Simulation summary

Formula	Space group	Case	Theory	Remark	Result
K2InAlSn4	Cc	(11-1) surface	r2SCAN+rVV10	may be polar	surface energy σ 0.63 J m-2
Rb₂TiIr₂WO₁₂	Cm, no. 8	-	r2SCAN meta-GGA	-	net magnetic moment μ 0.00 μB per atom
Cs₃TlHf₂O₆	Ama2, no. 40	-	r2SCAN meta-GGA	-	formation enthalpy -2.54 eV/atom
SnBiSb₂	R3m, no. 160	-	r2SCAN+rVV10	-	cell volume per atom 30.9 Å³/atom
Ti₂CuAl₅	Pmmm, no. 47	spin-orbit: if heavy	phonons alone in r2SCAN, at 300 K	-	intrinsic (phonon-limited) resistivity ρe-ph at T = 300 K (r²SCAN plus SOC correction, if any) 8.39 μΩ cm; r2SCAN electron mean free path at 300 K, including any spin-orbit correction 19.3 nm
PdO₂ (1 0 0)	Pnma, no. 62	-	r2SCAN+rVV10	-	VBM depth below vacuum 7.50 eV
(S2)(AsCl3)	P-1	-	rev-vdW-DF2	-	cell volume per atom 29.1 Å³/atom
CoAl5(BO3)6	P-1	-	r2SCAN meta-GGA	-	computed band-gap energy 2.28 eV